DFT results

| Crystal | Space group | System | Theory | Remark | Energy of substitution [eV] |
|---|---|---|---|---|---|
| zirconium monosulfide (ZrS) | P4/nmm, tetragonal | substitutional Bi impurity at the Zr site (Bi_Zr), 1 of 16 replaced | OFR2 | - | 3.52 |
| Hf₃ZrS₂Se₆ | P3m1, trigonal | substitutional N impurity at the S site (N_S) (site 1 of 2), 1 of 8 replaced | HSE06+D3(BJ) | doubtful: it includes the strain energy of another functional's geometry | 2.14 |
| Cu3NbS2Te2 | Cmm2 | Cl substituting for Te, 1 in 8 | DFT (PBEsol) | - | 0.35 |
| L12 TiPt₃ | Pm3̄m, cubic | substitutional Be impurity at the Pt site (Be_Pt), 1 of 24 replaced | HSE06 hybrid DFT | - | 1.28 |
| Ca6Pd5 | C2/m | Au substituting for Pd (site 1 of 3), 1 in 15 | DFT (PBEsol) | - | -0.31 |
| Nb₃AsTe₃ | P6₃/m, hexagonal | substitutional I impurity at the Te site (I_Te), 1 of 18 replaced | N12 | doubtful: it includes the strain energy of another functional's geometry | 0.87 |
| Chevrel-phase Mo₃S₄ | - | substitutional vanadium impurity at the Mo site, 1 of 12 replaced | DFT (PBEsol) | doubtful | -0.48 |
| Sr₂VPO₇ | Cm, monoclinic | substitutional Na impurity at the Sr site (Na_Sr), 1 of 6 replaced | DFT (PBEsol) | - | 5.16 |